Simulation summary

[HSE06] copper(III) fluoride (CuF3) (Im-3), neutral native F interstitial, supercell of 32 atoms (remark: doubtful: the cells may be in different spin or electronic states, so their differences needn't come from the stated change): DOS within ~0.4 eV of EF = 0.272 states/eV per atom
[LDA] MgPd3Cu2 (P-3m1), (10-10) surface, 14.7 Å film: DOS within ~0.2 eV of EF = 0.259 states/eV per atom
[r²SCAN] Ti8Al3 (C2/m), Al-site Zn (next to 12 Ti), 1-in-9 replacement: ΔE_sub = 0.59 eV
[HSE06] FrCuCl3 (C2/c), neutral vacancy on the Fr sublattice, supercell of 30 atoms: calculated largest energy gap near the Fermi level = 2.706 eV, calculated HOMO-LUMO gap = 0.327 eV, total magnetic moment per cell = 7 μB, max. atomic spin moment ms = 0.729 μB
[PBEsol] KTeOF3 (P21), Sb substituting for Te, 1 in 4: calculated largest energy gap near the Fermi level = 2.776 eV, calculated HOMO-LUMO gap = 0.655 eV
[PET-MAD-S 1.6 (machine-learned potential)] Ta2Ir2AlSb(1 1 0) slab (I-42d), 8.6 Å thin film: surface energy = 2.18 J m⁻²
[MACE-MPA-0 (machine-learned potential)] Ta5Pt (Cmmm): G_Hill = 61.15 GPa, Hill-averaged Young's modulus = 168.2 GPa, ω_max(Γ) of the simulation cell = 159.3 cm⁻¹, Poisson's ratio (Voigt–Reuss–Hill average) = 0.375, polycrystalline longitudinal elastic wave velocity vl = 4.226 km s⁻¹, S-wave velocity of the polycrystalline material = 1.890 km s⁻¹
[r²SCAN] MoFe2Pt3 (P4/mmm): S-wave velocity of the polycrystalline material = 2.767 km s⁻¹, Debye temperature (elastic) = 378.5 K
[PBEsol] infinite-layer SrCuO2 (P4/mmm), Cu-site Ga, 1-in-8 replacement: DOS within ~0.4 eV of EF = 0.156 states/eV per atom
[r2SCAN+SOC] Au5Cu3Sn8 (P3m1), Sn-site Pb (site 6 of 8), 1-in-24 replacement: DOS within ~0.4 eV of EF = 0.331 states/eV per atom
[SevenNet-l3i5 (machine-learned potential)] Ba2TaRuO6 (P4/mmm), O-site P (next to 2 Ta), 1-in-24 replacement: ΔE_sub = 6.55 eV
[r2SCAN+rVV10] InSbS4 (P2/m): hole effective mass (harmonic mean over directions) = 0.763 m₀
[r²SCAN] RbIn5S8 (C2/m), S-site As (site 4 of 4), 1-in-16 replacement: calculated largest energy gap near the Fermi level = 0.621 eV, calculated HOMO-LUMO gap = 0.619 eV
[rVV10] Nb3WSeTe7 (Cm): DOS within ~0.4 eV of EF = 0.656 states/eV per atom
[r²SCAN] Fe2Pd3Ni, (100) film, about 12 Å thick ({112} on the underlying tetragonal axes): magnetic moment per atom = 1.45 Bohr magnetons per atom
[HSE06] La2PdAl6, (10-10)-oriented slab, with a thickness of about 10 Å, orientation given in the ordered crystal's own axes: calculated bandgap energy = 0.00 eV